DFT results

## ScNbSi₂ (Pmn2₁)
DFT (LDA) results
remark: doubtful: it includes the strain energy of another functional's geometry
ΔHf: -0.8 eV atom⁻¹

## Co₂Ge (Pnma)
DFT-PBEsol results
DOS near EF (about ±0.4 eV): 1.062 states/eV per atom
spin polarization P close to the Fermi level: -17.34 %
largest atomic spin magnetic moment: 0.534 μ_B